Relaxed structures from a DFT study of AlH(N(CH3)3) adsorbed on Al/Cu-terminated θ-CuAl2(101)

They can include metastable forms and reference structures, such as a clean host or a free molecule. Learned potentials proposed many of the starting structures, and made any amorphous part.

A slab (Al49C3Cu24H10N), relaxed in rev-vdW-DF2 with the first 30 atoms held:
87
Lattice="12.0884 0 0 -3.0221 11.6434 0 0 0 25" pbc="T T F"
Al 3.979 2.763 6
Al 10.023 2.763 6
Al 0.957 6.644 6
Al 7.001 6.644 6
Al -2.065 10.525 6
Al 3.979 10.525 6
Cu 0 1.254 6.348
Cu 6.044 1.254 6.348
Cu 3.022 5.135 6.348
Cu 9.066 5.135 6.348
Cu 0 9.016 6.348
Cu 6.044 9.016 6.348
Al 0.957 3.626 6.696
Al 7.001 3.626 6.696
Al 3.979 7.507 6.696
Al 10.023 7.507 6.696
Al 0.957 11.388 6.696
Al 7.001 11.388 6.696
Al 2.065 1.235 7.896
Al 8.11 1.235 7.896
Al -0.957 5.116 7.896
Al 5.088 5.116 7.896
Al 2.065 8.997 7.896
Al 8.11 8.997 7.896
Cu 3.022 3.607 8.244
Cu 9.066 3.607 8.244
Cu 0 7.488 8.244
Cu 6.044 7.488 8.244
Cu 3.022 11.369 8.244
Cu 9.066 11.369 8.244
Al 5.081 2.09 8.596
Al 11.11 2.086 8.583
Al 2.045 5.958 8.592
Al 8.091 5.96 8.603
Al -0.981 9.826 8.595
Al 5.089 9.848 8.592
Al 0.969 3.559 9.747
Al 0.941 11.326 9.737
Al 7.016 3.578 9.764
Al 10.03 7.448 9.771
Al 3.99 7.46 9.782
Al 7.026 11.337 9.769
Cu 3.022 2.052 10.144
Cu 3.031 9.793 10.107
Cu 9.06 2.046 10.154
Cu -0.006 5.945 10.174
Cu 6.029 5.931 10.165
Cu 9.046 9.802 10.15
Al 1.004 8.295 10.415
Al 0.972 0.51 10.498
Al 7.044 0.516 10.475
Al 4.006 4.379 10.512
Al 10.031 4.385 10.514
Al 7.016 8.243 10.512
Al 11.096 1.988 11.644
Al 2.043 5.89 11.622
Al -1.026 9.821 11.649
Al 5.061 2.016 11.659
Al 8.099 5.876 11.675
Al 5.048 9.756 11.653
Cu 3.063 0.443 12.039
Cu 9.094 0.424 12.046
Cu 0.03 4.29 12.005
Cu 9.079 8.181 12.038
Cu 6.072 4.315 12.056
Cu 2.98 8.258 12.132
Al 2.112 10.741 12.215
Al 1.662 2.503 12.344
Al 4.696 6.443 12.348
Al -1.264 6.474 12.345
Al 7.763 2.56 12.352
Al 7.713 10.27 12.362
Al 0.795 8.589 13.229
H 0.017 7.096 13.494
H -1.485 9.641 15.066
H 0.457 11.104 15.104
H -1.29 7.888 15.327
N 0.523 8.992 15.27
H 2.079 10.424 15.408
C -0.917 8.879 15.616
H 0.925 6.959 15.72
H 2.359 8.027 15.71
C 1.014 10.337 15.659
C 1.3 7.954 15.995
H -1.055 9.024 16.701
H 0.876 10.483 16.744
H 1.199 8.098 17.084

A slab (Al49C3Cu24H10N), relaxed in rev-vdW-DF2 with the first 30 atoms held:
87
Lattice="12.0884 0 0 -3.0221 11.6434 0 0 0 25" pbc="T T F"
Al 3.979 2.763 6
Al 10.023 2.763 6
Al 0.957 6.644 6
Al 7.001 6.644 6
Al -2.065 10.525 6
Al 3.979 10.525 6
Cu 0 1.254 6.348
Cu 6.044 1.254 6.348
Cu 3.022 5.135 6.348
Cu 9.066 5.135 6.348
Cu 0 9.016 6.348
Cu 6.044 9.016 6.348
Al 0.957 3.626 6.696
Al 7.001 3.626 6.696
Al 3.979 7.507 6.696
Al 10.023 7.507 6.696
Al 0.957 11.388 6.696
Al 7.001 11.388 6.696
Al 2.065 1.235 7.896
Al 8.11 1.235 7.896
Al -0.957 5.116 7.896
Al 5.088 5.116 7.896
Al 2.065 8.997 7.896
Al 8.11 8.997 7.896
Cu 3.022 3.607 8.244
Cu 9.066 3.607 8.244
Cu 0 7.488 8.244
Cu 6.044 7.488 8.244
Cu 3.022 11.369 8.244
Cu 9.066 11.369 8.244
Al 5.067 2.077 8.592
Al 11.113 2.078 8.603
Al 2.041 5.945 8.594
Al 8.111 5.967 8.592
Al -0.978 9.848 8.583
Al 5.081 9.852 8.596
Al 3.963 7.444 9.737
Al 0.969 11.321 9.747
Al 0.964 3.567 9.771
Al 7.013 3.579 9.782
Al 10.048 7.456 9.769
Al 7.016 11.341 9.764
Cu 6.053 5.912 10.107
Cu 3.022 9.815 10.144
Cu 9.051 2.05 10.165
Cu 3.017 2.064 10.174
Cu -0.021 5.921 10.15
Cu 9.06 9.809 10.154
Al 4.026 4.414 10.415
Al 0.965 0.504 10.514
Al 7.028 0.498 10.512
Al 10.038 4.362 10.512
Al 0.972 8.274 10.497
Al 7.044 8.279 10.475
Al 5.065 2.01 11.622
Al 1.996 5.941 11.647
Al -0.993 9.751 11.645
Al 11.122 1.995 11.676
Al 8.07 5.875 11.653
Al 5.061 9.779 11.659
Cu 3.052 0.41 12.005
Cu 0.014 4.3 12.038
Cu 3.063 8.205 12.038
Cu 9.094 8.186 12.046
Cu 9.094 0.434 12.056
Cu 6.002 4.378 12.133
Al 5.136 6.862 12.214
Al 1.76 2.594 12.346
Al 7.718 2.562 12.348
Al 1.663 10.266 12.344
Al -1.353 6.389 12.362
Al 7.762 10.322 12.352
Al 3.816 4.713 13.23
H 3.04 3.218 13.498
H 1.521 5.756 15.056
H 3.451 7.237 15.09
H 1.732 4.007 15.332
N 3.535 5.127 15.269
H 5.078 6.574 15.402
C 2.095 5.003 15.613
H 3.953 3.1 15.733
H 5.378 4.18 15.719
C 4.013 6.478 15.651
C 4.319 4.1 16.002
H 1.954 5.156 16.697
H 3.871 6.63 16.734
H 4.214 4.25 17.09

A slab (Al49C3Cu24H10N), relaxed in rev-vdW-DF2 with the first 30 atoms held:
87
Lattice="12.0884 0 0 -3.0221 11.6434 0 0 0 25" pbc="T T F"
Al 3.979 2.763 6
Al 10.023 2.763 6
Al 0.957 6.644 6
Al 7.001 6.644 6
Al -2.065 10.525 6
Al 3.979 10.525 6
Cu 0 1.254 6.348
Cu 6.044 1.254 6.348
Cu 3.022 5.135 6.348
Cu 9.066 5.135 6.348
Cu 0 9.016 6.348
Cu 6.044 9.016 6.348
Al 0.957 3.626 6.696
Al 7.001 3.626 6.696
Al 3.979 7.507 6.696
Al 10.023 7.507 6.696
Al 0.957 11.388 6.696
Al 7.001 11.388 6.696
Al 2.065 1.235 7.896
Al 8.11 1.235 7.896
Al -0.957 5.116 7.896
Al 5.088 5.116 7.896
Al 2.065 8.997 7.896
Al 8.11 8.997 7.896
Cu 3.022 3.607 8.244
Cu 9.066 3.607 8.244
Cu 0 7.488 8.244
Cu 6.044 7.488 8.244
Cu 3.022 11.369 8.244
Cu 9.066 11.369 8.244
Al 5.063 2.064 8.594
Al 11.133 2.086 8.592
Al 2.044 5.967 8.583
Al 8.103 5.971 8.596
Al -0.975 9.841 8.602
Al 5.066 9.839 8.593
Al 6.984 3.564 9.737
Al 3.99 7.44 9.747
Al 0.982 3.575 9.769
Al 10.038 7.459 9.763
Al 0.964 11.33 9.77
Al 7.013 11.341 9.783
Cu 9.075 2.03 10.108
Cu 6.043 5.933 10.145
Cu 3.003 2.041 10.15
Cu -0.006 5.927 10.153
Cu 3.016 9.825 10.174
Cu 9.051 9.811 10.164
Al 7.049 0.532 10.414
Al 0.971 0.481 10.511
Al 3.995 4.391 10.499
Al 10.065 4.397 10.476
Al 0.964 8.266 10.514
Al 7.027 8.26 10.512
Al 5.025 2.055 11.646
Al 2.029 5.868 11.644
Al 5.065 9.77 11.623
Al 11.093 1.994 11.652
Al 8.083 5.897 11.659
Al -0.968 9.757 11.675
Cu 3.034 0.42 12.036
Cu 0.027 4.305 12.046
Cu 6.084 4.324 12.041
Cu 3.051 8.172 12.005
Cu 9.03 0.493 12.131
Cu 9.095 8.195 12.056
Al 8.151 2.976 12.214
Al 4.684 6.386 12.344
Al 7.721 10.322 12.349
Al 1.753 10.353 12.343
Al 1.668 2.508 12.361
Al -1.303 6.441 12.352
Al 6.853 0.815 13.23
H 3.02 10.983 13.492
H 4.716 2.158 15.046
H 4.636 0.387 15.245
H 6.838 3.309 15.156
N 6.596 1.207 15.276
H 8.34 2.394 15.469
C 5.145 1.3 15.581
C 7.269 2.458 15.701
H 3.653 10.775 15.709
H 5.233 11.613 15.735
C 7.192 0.055 16.001
H 4.996 1.43 16.667
H 7.133 2.603 16.787
H 7.095 0.204 17.089

A slab (Al49C3Cu24H10N), relaxed in rev-vdW-DF2 with the first 30 atoms held:
87
Lattice="12.0884 0 0 -3.0221 11.6434 0 0 0 25" pbc="T T F"
Al 3.979 2.763 6
Al 10.023 2.763 6
Al 0.957 6.644 6
Al 7.001 6.644 6
Al -2.065 10.525 6
Al 3.979 10.525 6
Cu 0 1.254 6.348
Cu 6.044 1.254 6.348
Cu 3.022 5.135 6.348
Cu 9.066 5.135 6.348
Cu 0 9.016 6.348
Cu 6.044 9.016 6.348
Al 0.957 3.626 6.696
Al 7.001 3.626 6.696
Al 3.979 7.507 6.696
Al 10.023 7.507 6.696
Al 0.957 11.388 6.696
Al 7.001 11.388 6.696
Al 2.065 1.235 7.896
Al 8.11 1.235 7.896
Al -0.957 5.116 7.896
Al 5.088 5.116 7.896
Al 2.065 8.997 7.896
Al 8.11 8.997 7.896
Cu 3.022 3.607 8.244
Cu 9.066 3.607 8.244
Cu 0 7.488 8.244
Cu 6.044 7.488 8.244
Cu 3.022 11.369 8.244
Cu 9.066 11.369 8.244
Al 5.089 2.086 8.591
Al 11.107 2.064 8.593
Al 2.059 5.971 8.596
Al 8.088 5.967 8.583
Al -0.978 9.839 8.592
Al 5.069 9.841 8.602
Al 0.94 3.564 9.736
Al 10.034 7.439 9.746
Al 7.027 3.575 9.769
Al 3.994 7.459 9.763
Al 0.969 11.34 9.782
Al 7.008 11.33 9.77
Cu 3.032 2.03 10.108
Cu -0.001 5.933 10.145
Cu 9.049 2.041 10.15
Cu 6.038 5.927 10.153
Cu 3.008 9.811 10.163
Cu 9.06 9.825 10.174
Al 1.006 0.531 10.413
Al 7.017 0.481 10.51
Al 4.021 4.397 10.476
Al 10.04 4.39 10.5
Al 0.984 8.259 10.512
Al 7.008 8.265 10.514
Al 5.051 1.995 11.65
Al 11.072 2.054 11.649
Al 8.074 5.868 11.644
Al -0.979 9.77 11.622
Al 2.039 5.897 11.659
Al 5.075 9.758 11.676
Cu 9.079 0.421 12.036
Cu 0.039 4.326 12.042
Cu 6.072 4.305 12.046
Cu 9.095 8.172 12.005
Cu 2.991 0.491 12.128
Cu 3.052 8.195 12.055
Al 2.101 2.973 12.213
Al -1.36 6.387 12.344
Al 1.679 10.32 12.349
Al 7.794 10.351 12.342
Al 7.714 2.508 12.361
Al 4.74 6.439 12.352
Al 0.818 0.805 13.229
H 9.059 10.982 13.489
H 10.854 2.251 15.057
H 10.669 0.485 15.235
H 0.951 3.272 15.178
N 0.585 1.187 15.278
H 2.397 2.266 15.48
C 11.23 1.363 15.583
C 1.332 2.392 15.715
H -2.484 10.752 15.7
H -0.856 11.491 15.722
C -1.91 11.64 15.994
H 11.087 1.488 16.67
H 1.205 2.535 16.802
H 1.029 0.145 17.084

A slab (Al49C3Cu24H10N), relaxed in rev-vdW-DF2 with the first 30 atoms held:
87
Lattice="12.0884 0 0 -3.0221 11.6434 0 0 0 25" pbc="T T F"
Al 3.979 2.763 6
Al 10.023 2.763 6
Al 0.957 6.644 6
Al 7.001 6.644 6
Al -2.065 10.525 6
Al 3.979 10.525 6
Cu 0 1.254 6.348
Cu 6.044 1.254 6.348
Cu 3.022 5.135 6.348
Cu 9.066 5.135 6.348
Cu 0 9.016 6.348
Cu 6.044 9.016 6.348
Al 0.957 3.626 6.696
Al 7.001 3.626 6.696
Al 3.979 7.507 6.696
Al 10.023 7.507 6.696
Al 0.957 11.388 6.696
Al 7.001 11.388 6.696
Al 2.065 1.235 7.896
Al 8.11 1.235 7.896
Al -0.957 5.116 7.896
Al 5.088 5.116 7.896
Al 2.065 8.997 7.896
Al 8.11 8.997 7.896
Cu 3.022 3.607 8.244
Cu 9.066 3.607 8.244
Cu 0 7.488 8.244
Cu 6.044 7.488 8.244
Cu 3.022 11.369 8.244
Cu 9.066 11.369 8.244
Al 5.069 2.078 8.603
Al 11.111 2.077 8.592
Al 8.085 5.945 8.594
Al 2.067 5.967 8.592
Al 5.066 9.848 8.582
Al -0.963 9.852 8.596
Al 10.007 7.445 9.737
Al 7.013 11.321 9.746
Al 0.969 3.578 9.782
Al 7.008 3.567 9.771
Al 4.005 7.456 9.769
Al 0.972 11.34 9.763
Cu 0.01 5.912 10.107
Cu 9.066 9.814 10.144
Cu 3.008 2.049 10.164
Cu 9.06 2.063 10.174
Cu 6.026 5.921 10.151
Cu 3.016 9.808 10.153
Al 10.071 4.414 10.414
Al 0.984 0.497 10.512
Al 7.009 0.503 10.514
Al 3.995 4.362 10.511
Al 1 8.278 10.476
Al 7.018 8.271 10.499
Al 11.11 2.008 11.622
Al 5.052 9.749 11.644
Al 5.076 1.995 11.676
Al 2.028 5.875 11.651
Al 8.045 5.938 11.653
Al -0.983 9.778 11.658
Cu 9.096 0.409 12.004
Cu 6.057 4.3 12.038
Cu 3.05 8.186 12.046
Cu 9.107 8.206 12.04
Cu 3.051 0.433 12.055
Cu -0.036 4.375 12.13
Al -0.915 6.856 12.215
Al 1.677 2.56 12.349
Al 7.798 2.59 12.343
Al 7.707 10.267 12.343
Al 4.692 6.389 12.362
Al 1.718 10.321 12.352
Al 9.873 4.694 13.229
H 9.073 3.213 13.491
H 7.684 5.896 15.08
H 9.733 7.189 15.154
H 7.729 4.126 15.293
N 9.629 5.076 15.277
H -0.792 6.374 15.441
C 8.181 5.074 15.612
H 9.858 3.01 15.697
H -0.712 3.954 15.703
C 10.226 6.369 15.691
C 10.314 3.965 15.987
H 8.047 5.201 16.7
H 10.101 6.504 16.779
H 10.224 4.102 17.077
